Relaxed structures from a DFT study of Mo on Si's site at the Frank partial of interstitial type in Si (Fd-3m)

They can include metastable forms and reference structures, such as a clean host or a free molecule. Learned potentials proposed many of the starting structures, and made any amorphous part.

The defect in the dipole's cell (MoSi623, charge +2, net moment 0.1 μB), relaxed in r2SCAN with forces of up to 0.17 eV/Å left:
624
Lattice="20.0514 -20.3168 -0.0005 20.2121 20.3168 -0.0013 0 0 15.3992" pbc="T T T"
Si 25.36 -12.393 0.02
Si 18.651 -9.757 0.018
Si 14.127 -9.152 0.007
Si 20.9 -9.01 0.035
Si 14.144 -6.763 0.043
Si 25.571 6.791 0.033
Si 18.804 9.015 0.033
Si 25.586 9.184 -0.002
Si 21.053 9.766 0.012
Si 14.335 12.394 0.021
Si 25.373 -10.048 0.052
Si 27.661 -9.524 0.091
Si 27.653 -7.141 0.102
Si 20.929 -6.66 0.069
Si 29.916 -6.559 0.106
Si 23.209 -5.976 0.084
Si 16.378 -5.894 0.063
Si 29.933 -4.157 0.143
Si 23.259 -3.603 0.112
Si 16.394 -3.515 0.111
Si 25.551 -2.916 0.125
Si 11.807 -2.812 0.118
Si 18.674 -2.737 0.115
Si 25.768 -0.51 0.144
Si 21.058 2.747 0.109
Si 27.987 2.908 0.066
Si 23.338 3.525 0.095
Si 16.463 3.599 0.129
Si 23.341 5.906 0.052
Si 16.503 5.975 0.091
Si 9.778 6.557 0.126
Si 18.783 6.663 0.069
Si 12.046 7.135 0.111
Si 12.039 9.519 0.092
Si 14.326 10.048 0.054
Si 18.735 -0.366 0.176
Si 21.018 0.375 0.166
Si 14.174 2.892 0.159
Si 9.762 4.158 0.174
Si 14.187 0.472 0.271
Si 11.923 -0.296 0.423
Mo 28.168 0.384 0.421
Si 8.298 -1.34 1.473
Si 6.009 -1.136 1.6
Si 33.649 1.157 1.641
Si 31.347 1.391 1.606
Si 35.81 -1.941 1.744
Si 33.691 -1.112 1.672
Si 5.953 1.127 1.666
Si 3.842 1.958 1.746
Si 37.8 1.98 1.746
Si 22.08 18.347 1.737
Si 19.737 -19.147 1.762
Si 17.555 -15.995 1.846
Si 6.385 -4.766 1.841
Si 8.504 -3.636 1.84
Si 22.129 16.006 1.836
Si 19.929 19.158 1.757
Si 24.116 -16.058 1.877
Si 19.752 -15.202 1.863
Si 13.088 -13.19 1.88
Si 26.442 -13.25 1.945
Si 19.753 -12.87 1.902
Si 15.27 -12.223 1.896
Si 21.989 -12.143 1.921
Si 15.281 -9.865 1.93
Si 10.813 -9.564 1.896
Si 17.509 -9.012 1.947
Si 10.862 -7.186 1.891
Si 33.326 -4.738 1.908
Si 35.62 -4.247 1.875
Si 31.187 3.697 1.869
Si 6.364 4.74 1.904
Si 33.314 4.799 1.855
Si 28.848 7.233 1.892
Si 22.201 9.026 1.939
Si 28.891 9.608 1.896
Si 24.427 9.889 1.92
Si 17.707 12.149 1.918
Si 24.433 12.246 1.885
Si 19.943 12.879 1.895
Si 26.615 13.225 1.867
Si 13.254 13.251 1.946
Si 19.934 15.21 1.856
Si 28.741 -10.442 2.02
Si 22.012 -9.807 1.958
Si 24.289 -9.182 1.979
Si 30.998 -7.492 2.023
Si 24.314 -6.819 2.008
Si 17.53 -6.649 1.984
Si 26.596 -6.203 2.031
Si 12.985 -6.027 1.971
Si 19.794 -5.875 1.997
Si 12.976 -3.593 2.033
Si 19.836 -3.51 2.032
Si 22.131 -2.782 2.038
Si 15.238 -2.735 2.042
Si 24.517 2.745 2.011
Si 19.9 3.524 2.03
Si 26.764 3.625 1.998
Si 19.927 5.888 1.994
Si 26.734 6.063 1.962
Si 13.113 6.202 2.038
Si 22.189 6.663 1.973
Si 15.395 6.821 2.013
Si 8.699 7.493 2.035
Si 15.414 9.184 1.98
Si 17.69 9.812 1.955
Si 10.959 10.441 2.018
Si 26.638 -3.798 2.055
Si 28.919 -3.175 2.119
Si 22.226 -0.406 2.06
Si 24.546 0.343 2.061
Si 17.59 0.42 2.106
Si 17.61 2.795 2.053
Si 10.796 3.152 2.133
Si 13.078 3.795 2.075
Si 15.32 -0.341 2.167
Si 10.88 0.715 2.423
Si 28.955 -0.743 2.486
Si 8.826 -0.071 3.337
Si 5.03 -1.925 3.548
Si 30.935 0.052 3.474
Si 32.606 -1.594 3.648
Si 7.152 1.594 3.586
Si 34.646 1.943 3.581
Si 20.751 -18.342 3.691
Si 2.872 -1.158 3.653
Si 36.824 -1.146 3.671
Si 2.839 1.156 3.673
Si 36.8 1.17 3.666
Si 18.915 18.35 3.685
Si 20.827 -15.999 3.783
Si 23.046 -15.261 3.804
Si 16.468 -15.226 3.78
Si 16.434 -12.903 3.817
Si 23.078 -12.947 3.843
Si 18.646 -12.096 3.831
Si 11.961 -10.222 3.823
Si 9.712 -6.536 3.805
Si 5.181 -4.215 3.757
Si 9.732 -4.144 3.789
Si 32.259 -3.876 3.833
Si 7.443 3.881 3.825
Si 29.964 4.194 3.809
Si 34.511 4.236 3.772
Si 29.989 6.581 3.815
Si 32.127 7.731 3.807
Si 25.584 9.186 3.849
Si 27.742 10.259 3.82
Si 21.054 12.107 3.823
Si 27.788 12.623 3.798
Si 23.265 12.92 3.806
Si 16.618 12.952 3.839
Si 23.224 15.241 3.767
Si 16.642 15.268 3.8
Si 18.86 16.007 3.777
Si 25.36 -12.392 3.87
Si 25.375 -10.048 3.902
Si 18.654 -9.755 3.868
Si 27.662 -9.522 3.942
Si 14.123 -9.159 3.857
Si 20.902 -9.006 3.885
Si 14.143 -6.767 3.892
Si 20.931 -6.654 3.919
Si 23.211 -5.966 3.934
Si 16.378 -5.895 3.912
Si 23.345 3.52 3.931
Si 23.344 5.904 3.898
Si 16.503 5.975 3.939
Si 18.783 6.663 3.916
Si 25.571 6.794 3.882
Si 18.804 9.015 3.881
Si 12.039 9.52 3.94
Si 21.052 9.766 3.86
Si 14.327 10.047 3.904
Si 14.337 12.392 3.87
Si 27.66 -7.139 3.953
Si 29.928 -6.565 3.969
Si 29.946 -4.169 4.017
Si 23.263 -3.589 3.965
Si 16.396 -3.515 3.958
Si 25.55 -2.878 3.985
Si 11.806 -2.813 3.967
Si 18.677 -2.736 3.959
Si 18.754 -0.365 4.009
Si 21.048 0.374 3.986
Si 21.063 2.747 3.952
Si 27.906 2.844 3.953
Si 14.174 2.891 4.007
Si 16.462 3.599 3.975
Si 9.761 4.157 4.024
Si 9.777 6.556 3.975
Si 12.046 7.136 3.959
Si 25.568 -0.452 4.076
Si 14.184 0.471 4.117
Si 11.922 -0.297 4.271
Si 27.822 0.326 4.26
Si 8.293 -1.34 5.324
Si 31.425 1.363 5.407
Si 6.004 -1.135 5.452
Si 5.948 1.128 5.518
Si 33.704 1.152 5.506
Si 19.738 -19.147 5.616
Si 35.877 -1.954 5.623
Si 33.781 -1.112 5.574
Si 3.835 1.957 5.6
Si 37.802 1.98 5.604
Si 22.077 18.348 5.587
Si 19.926 19.157 5.609
Si 24.114 -16.059 5.727
Si 17.559 -15.994 5.7
Si 19.755 -15.203 5.715
Si 13.086 -13.199 5.729
Si 15.268 -12.227 5.746
Si 10.811 -9.568 5.746
Si 10.862 -7.189 5.74
Si 6.383 -4.764 5.692
Si 35.633 -4.255 5.727
Si 8.503 -3.635 5.691
Si 31.194 3.666 5.704
Si 33.31 4.791 5.705
Si 28.837 7.226 5.745
Si 28.888 9.604 5.745
Si 24.431 12.249 5.735
Si 19.943 12.878 5.745
Si 26.613 13.226 5.718
Si 19.935 15.21 5.706
Si 22.13 16.007 5.686
Si 26.442 -13.251 5.794
Si 19.754 -12.87 5.753
Si 21.99 -12.143 5.771
Si 15.279 -9.87 5.779
Si 22.012 -9.807 5.807
Si 24.289 -9.181 5.828
Si 17.506 -9.015 5.796
Si 17.526 -6.653 5.833
Si 12.984 -6.029 5.82
Si 19.788 -5.88 5.846
Si 33.336 -4.74 5.755
Si 6.362 4.739 5.753
Si 19.925 5.887 5.841
Si 26.722 6.055 5.813
Si 22.187 6.662 5.819
Si 22.2 9.026 5.787
Si 15.415 9.183 5.829
Si 17.691 9.812 5.804
Si 24.424 9.892 5.769
Si 17.708 12.148 5.767
Si 13.26 13.249 5.797
Si 28.742 -10.443 5.869
Si 31.006 -7.501 5.879
Si 24.312 -6.818 5.857
Si 26.593 -6.2 5.877
Si 26.632 -3.791 5.904
Si 12.976 -3.594 5.881
Si 19.824 -3.516 5.882
Si 22.112 -2.786 5.89
Si 15.238 -2.736 5.889
Si 22.148 -0.41 5.939
Si 17.593 0.419 5.942
Si 24.48 2.748 5.875
Si 17.609 2.795 5.899
Si 19.898 3.523 5.873
Si 26.734 3.616 5.866
Si 13.079 3.794 5.923
Si 13.114 6.201 5.887
Si 15.396 6.819 5.862
Si 8.698 7.492 5.885
Si 10.962 10.435 5.87
Si 28.908 -3.143 5.962
Si 15.322 -0.341 6.008
Si 24.415 0.352 5.972
Si 10.797 3.151 5.982
Si 28.834 -0.701 6.261
Si 10.883 0.714 6.271
Si 8.828 -0.071 7.184
Si 30.862 0.074 7.243
Si 5.023 -1.923 7.4
Si 7.154 1.594 7.433
Si 32.541 -1.586 7.468
Si 2.862 -1.159 7.509
Si 36.856 -1.145 7.549
Si 2.829 1.156 7.529
Si 36.809 1.17 7.531
Si 34.659 1.942 7.453
Si 20.739 -18.344 7.552
Si 20.825 -16.001 7.636
Si 16.466 -15.227 7.631
Si 5.179 -4.213 7.607
Si 9.733 -4.145 7.638
Si 29.965 4.174 7.645
Si 34.509 4.236 7.624
Si 27.788 12.622 7.647
Si 23.222 15.243 7.618
Si 18.864 16.005 7.63
Si 18.937 18.348 7.552
Si 23.046 -15.262 7.655
Si 16.432 -12.905 7.667
Si 23.077 -12.947 7.693
Si 25.359 -12.393 7.719
Si 18.645 -12.098 7.681
Si 11.96 -10.227 7.672
Si 18.651 -9.757 7.718
Si 14.12 -9.162 7.706
Si 20.899 -9.009 7.734
Si 14.14 -6.771 7.742
Si 9.712 -6.537 7.654
Si 32.256 -3.878 7.673
Si 7.444 3.881 7.674
Si 29.99 6.566 7.658
Si 25.561 6.796 7.729
Si 32.124 7.724 7.654
Si 18.804 9.014 7.732
Si 25.581 9.187 7.697
Si 21.052 9.764 7.71
Si 27.741 10.257 7.669
Si 21.053 12.106 7.674
Si 14.341 12.389 7.72
Si 16.622 12.948 7.693
Si 23.263 12.922 7.656
Si 16.647 15.263 7.653
Si 25.374 -10.049 7.751
Si 27.662 -9.524 7.789
Si 27.656 -7.14 7.798
Si 20.925 -6.658 7.768
Si 29.923 -6.561 7.811
Si 23.204 -5.971 7.783
Si 16.374 -5.898 7.762
Si 29.94 -4.16 7.848
Si 23.246 -3.595 7.815
Si 16.389 -3.519 7.808
Si 25.531 -2.887 7.833
Si 11.808 -2.813 7.817
Si 18.667 -2.739 7.81
Si 20.984 0.377 7.848
Si 21.041 2.749 7.805
Si 27.896 2.835 7.803
Si 23.316 3.532 7.789
Si 16.465 3.598 7.825
Si 23.332 5.912 7.751
Si 16.504 5.974 7.789
Si 9.778 6.554 7.824
Si 18.784 6.662 7.766
Si 12.048 7.131 7.809
Si 12.042 9.513 7.79
Si 14.329 10.044 7.753
Si 25.523 -0.463 7.933
Si 18.714 -0.367 7.866
Si 14.176 2.891 7.857
Si 9.762 4.155 7.873
Si 14.191 0.471 7.965
Si 11.927 -0.297 8.119
Si 27.778 0.312 8.093
Si 8.297 -1.34 9.17
Si 31.365 1.348 9.236
Si 6.008 -1.135 9.299
Si 33.652 1.147 9.345
Si 33.723 -1.117 9.407
Si 5.952 1.128 9.367
Si 3.84 1.958 9.447
Si 19.725 -19.148 9.482
Si 6.384 -4.764 9.54
Si 8.504 -3.635 9.539
Si 35.833 -1.95 9.463
Si 37.785 1.976 9.477
Si 31.185 3.655 9.549
Si 22.129 16.007 9.54
Si 22.075 18.348 9.451
Si 19.924 19.157 9.482
Si 24.116 -16.058 9.577
Si 17.553 -15.997 9.553
Si 19.751 -15.205 9.566
Si 26.442 -13.251 9.644
Si 13.082 -13.203 9.577
Si 19.751 -12.873 9.603
Si 15.264 -12.23 9.594
Si 21.987 -12.146 9.621
Si 15.276 -9.872 9.629
Si 10.81 -9.571 9.594
Si 17.503 -9.018 9.646
Si 10.861 -7.19 9.589
Si 33.333 -4.741 9.598
Si 35.629 -4.254 9.574
Si 6.364 4.739 9.603
Si 33.303 4.786 9.554
Si 28.84 7.217 9.59
Si 22.198 9.027 9.64
Si 28.889 9.598 9.592
Si 24.422 9.893 9.618
Si 17.708 12.147 9.621
Si 24.43 12.249 9.584
Si 19.943 12.877 9.598
Si 13.258 13.248 9.643
Si 26.613 13.227 9.566
Si 19.934 15.209 9.56
Si 28.742 -10.446 9.716
Si 22.009 -9.81 9.657
Si 24.285 -9.187 9.677
Si 31.004 -7.506 9.717
Si 24.306 -6.824 9.705
Si 17.522 -6.657 9.683
Si 26.586 -6.211 9.724
Si 12.984 -6.03 9.67
Si 19.783 -5.884 9.696
Si 26.617 -3.805 9.747
Si 12.975 -3.594 9.732
Si 19.815 -3.521 9.732
Si 22.099 -2.791 9.741
Si 15.236 -2.737 9.742
Si 24.461 2.752 9.722
Si 19.894 3.525 9.733
Si 26.714 3.625 9.704
Si 19.923 5.889 9.695
Si 26.715 6.06 9.656
Si 13.114 6.2 9.738
Si 22.184 6.664 9.676
Si 15.397 6.819 9.713
Si 8.699 7.489 9.733
Si 15.415 9.183 9.681
Si 17.692 9.811 9.656
Si 10.962 10.431 9.715
Si 28.893 -3.161 9.797
Si 22.103 -0.414 9.781
Si 17.584 0.419 9.807
Si 24.352 0.355 9.802
Si 17.606 2.795 9.755
Si 10.797 3.151 9.832
Si 13.08 3.793 9.774
Si 15.316 -0.342 9.866
Si 28.808 -0.72 10.076
Si 10.886 0.714 10.12
Si 8.83 -0.072 11.033
Si 30.814 0.063 11.097
Si 5.035 -1.925 11.249
Si 32.507 -1.588 11.32
Si 7.157 1.594 11.283
Si 34.579 1.924 11.319
Si 20.753 -18.342 11.399
Si 2.879 -1.157 11.358
Si 36.793 -1.149 11.408
Si 2.841 1.157 11.377
Si 36.749 1.167 11.391
Si 18.892 18.351 11.408
Si 20.827 -15.999 11.486
Si 23.047 -15.261 11.505
Si 16.456 -15.234 11.481
Si 16.426 -12.91 11.517
Si 23.076 -12.947 11.543
Si 18.64 -12.102 11.531
Si 11.959 -10.226 11.521
Si 9.712 -6.536 11.503
Si 5.181 -4.215 11.458
Si 9.733 -4.144 11.487
Si 32.252 -3.884 11.517
Si 7.445 3.881 11.524
Si 29.963 4.165 11.491
Si 34.495 4.224 11.475
Si 29.991 6.562 11.506
Si 32.123 7.725 11.501
Si 25.581 9.191 11.545
Si 27.742 10.259 11.514
Si 21.054 12.106 11.525
Si 27.788 12.623 11.494
Si 23.266 12.919 11.507
Si 16.617 12.951 11.544
Si 23.225 15.241 11.469
Si 16.639 15.267 11.505
Si 18.857 16.006 11.481
Si 25.359 -12.395 11.569
Si 25.372 -10.051 11.6
Si 18.648 -9.761 11.568
Si 27.661 -9.532 11.637
Si 14.12 -9.162 11.555
Si 20.896 -9.013 11.584
Si 27.655 -7.151 11.642
Si 14.14 -6.77 11.592
Si 20.921 -6.663 11.618
Si 23.199 -5.978 11.632
Si 16.374 -5.898 11.612
Si 27.871 2.851 11.635
Si 23.336 5.908 11.605
Si 16.503 5.975 11.641
Si 18.782 6.663 11.619
Si 25.562 6.801 11.577
Si 18.804 9.014 11.584
Si 12.04 9.517 11.641
Si 21.052 9.765 11.563
Si 14.327 10.047 11.604
Si 14.335 12.393 11.572
Si 29.923 -6.584 11.651
Si 29.94 -4.193 11.665
Si 23.238 -3.604 11.663
Si 16.39 -3.518 11.66
Si 25.52 -2.9 11.674
Si 11.807 -2.813 11.667
Si 18.668 -2.739 11.664
Si 25.441 -0.48 11.742
Si 18.724 -0.367 11.726
Si 21.002 0.375 11.719
Si 21.049 2.747 11.662
Si 14.174 2.891 11.709
Si 23.329 3.525 11.655
Si 16.462 3.599 11.678
Si 9.763 4.156 11.723
Si 9.778 6.556 11.674
Si 12.047 7.133 11.659
Si 27.654 0.335 11.818
Si 14.187 0.471 11.82
Si 11.924 -0.296 11.972
Si 8.302 -1.34 13.022
Si 6.013 -1.135 13.151
Si 5.957 1.128 13.217
Si 33.56 1.138 13.225
Si 31.243 1.282 13.162
Si 19.729 -19.148 13.318
Si 35.763 -1.939 13.334
Si 33.627 -1.123 13.3
Si 3.846 1.958 13.297
Si 37.79 1.978 13.304
Si 22.08 18.347 13.289
Si 19.93 19.157 13.312
Si 24.117 -16.057 13.427
Si 17.554 -15.996 13.399
Si 19.752 -15.203 13.414
Si 13.076 -13.209 13.425
Si 15.261 -12.234 13.443
Si 10.812 -9.565 13.442
Si 10.861 -7.186 13.438
Si 6.386 -4.767 13.391
Si 35.617 -4.25 13.427
Si 8.505 -3.636 13.39
Si 31.161 3.624 13.405
Si 33.285 4.774 13.399
Si 28.846 7.23 13.436
Si 28.889 9.607 13.438
Si 24.433 12.246 13.436
Si 19.943 12.878 13.446
Si 26.615 13.224 13.416
Si 19.933 15.21 13.408
Si 22.129 16.006 13.388
Si 26.442 -13.25 13.494
Si 19.751 -12.871 13.452
Si 21.988 -12.144 13.471
Si 15.275 -9.874 13.478
Si 22.011 -9.808 13.507
Si 24.289 -9.185 13.527
Si 17.503 -9.018 13.496
Si 17.524 -6.656 13.533
Si 12.985 -6.028 13.52
Si 19.786 -5.882 13.547
Si 33.322 -4.735 13.454
Si 6.365 4.739 13.453
Si 19.925 5.888 13.546
Si 26.723 6.071 13.501
Si 22.187 6.665 13.527
Si 22.2 9.027 13.49
Si 15.414 9.184 13.531
Si 17.69 9.812 13.506
Si 24.426 9.89 13.47
Si 17.707 12.149 13.47
Si 13.251 13.253 13.496
Si 28.741 -10.444 13.569
Si 30.998 -7.501 13.573
Si 24.309 -6.821 13.553
Si 26.596 -6.219 13.569
Si 26.624 -3.812 13.589
Si 12.975 -3.593 13.582
Si 19.822 -3.518 13.584
Si 28.923 -3.182 13.601
Si 22.111 -2.79 13.596
Si 15.237 -2.736 13.593
Si 22.154 -0.413 13.649
Si 24.497 2.735 13.582
Si 17.607 2.795 13.605
Si 19.897 3.524 13.584
Si 26.741 3.639 13.563
Si 13.079 3.795 13.625
Si 13.113 6.202 13.589
Si 15.396 6.82 13.563
Si 8.699 7.491 13.584
Si 10.959 10.435 13.568
Si 15.318 -0.341 13.718
Si 24.433 0.328 13.701
Si 17.587 0.42 13.661
Si 10.797 3.152 13.683
Si 28.499 -0.763 13.796
Si 10.885 0.715 13.972
Si 8.831 -0.072 14.885
Si 5.032 -1.926 15.097
Si 30.582 0.102 15.107
Si 7.159 1.594 15.134
Si 34.614 1.939 15.127
Si 20.752 -18.341 15.24
Si 32.366 -1.558 15.209
Si 2.874 -1.158 15.203
Si 36.825 -1.146 15.227
Si 2.84 1.156 15.222
Si 36.776 1.169 15.219
Si 18.915 18.349 15.238
Si 20.828 -15.999 15.333
Si 16.458 -15.229 15.327
Si 5.181 -4.216 15.306
Si 9.733 -4.145 15.338
Si 34.497 4.234 15.314
Si 29.999 4.261 15.349
Si 27.79 12.62 15.346
Si 23.225 15.241 15.317
Si 18.856 16.006 15.328
Si 23.047 -15.26 15.354
Si 16.428 -12.906 15.365
Si 23.077 -12.946 15.393
Si 18.642 -12.099 15.38
Si 11.968 -10.206 15.371
Si 9.713 -6.537 15.354
Si 32.25 -3.873 15.381
Si 7.445 3.882 15.374
Si 30.019 6.622 15.356
Si 32.143 7.754 15.353
Si 27.744 10.255 15.367
Si 21.054 12.107 15.374
Si 23.266 12.919 15.356
Si 16.616 12.953 15.391
Si 16.637 15.269 15.353
